Computed values

According to DFT (PBEsol), W₂SrBaO₈ (No. 82) has a bulk modulus K of 66 GPa.
At the HSE06 hybrid DFT level, WMoTi₂Ge₄Si₄ (No. 21) shows a bulk modulus K of 162 GPa.
At the SevenNet-0 (machine-learned potential) level, TaAl₂NaO₆ (No. 148) shows a bulk modulus K of 136 GPa.
According to DFT (PBEsol), ZnAg₂Br₄ (No. 111) has a bulk modulus K of 16 GPa.
According to r2SCAN meta-GGA, Ni₁₀TiTa (No. 12) has a bulk modulus K of 225 GPa.
At the SevenNet-0 (machine-learned potential) level, Al₆IrCa (No. 123) shows a bulk modulus K of 84 GPa.
According to SOGGA, Sr₂SbBr (No. 141) has a bulk modulus K of 28 GPa.
At the SevenNet-0 (machine-learned potential) level, PtIrBaO₆ (No. 149) shows a bulk modulus K of 86 GPa.
According to DFT (PBEsol), Ga₂InRh₂La₃ (No. 38) has a bulk modulus K of 72 GPa.
According to DFT (PBEsol), CaZn2GaAl (I-4m2) has a bulk modulus K of 66 GPa.
According to DFT-LDA, Rb2CaBr4 (C2/m) has a bulk modulus K of 22 GPa.
According to SevenNet-0 (machine-learned potential), Ni₄Co₃Fe₃ (No. 156) has a bulk modulus K of 140 GPa.